We ran RPBE//rev-vdW-DF2 on the elementary step Al(CH3CH(CH2)CH3)F* → CH3CH(CH2)CH3* + AlF* over CoAl(110) (Al/Co-terminated) (remark: this method puts whole depositions too far uphill) and found that its reaction energy with each species adsorbed separately is 0.00 eV.